Calculated properties

Calculations on Na₂NiO₄Pb (Pbcm) with r2SCAN+U yield a magnetic moment of 0.00 Bohr magnetons per atom.
Calculations on aluminium orthoborate (P6₃22) with DFT-HSE06 yield a calculated bandgap of 5.51 eV.
Calculations on Ag2MgGeTe4 (Pc) with Boltzmann equation in r2SCAN yield an off-diagonal share of the lattice thermal conductivity at 300 K from r2SCAN Boltzmann transport of 12.44 %, a ratio of maximum to minimum directional lattice thermal conductivity at 300 K from the Boltzmann transport equation with the r2SCAN functional of 1.23, a lattice thermal conductivity along the least conductive direction at 300 K (BTE, r2SCAN) of 0.67 W/mK, a mean phonon Γ/ω at 300 K (r2SCAN BTE) of 4.30 % and a Tr(κL)/3 at 300 K from DFT (r2SCAN) and the Boltzmann transport equation of 0.76 W/mK.
Calculations on Al₃C₇Hf₄Zr (P3m1) with DFT-r2SCAN yield a formation energy of -0.78 eV/atom.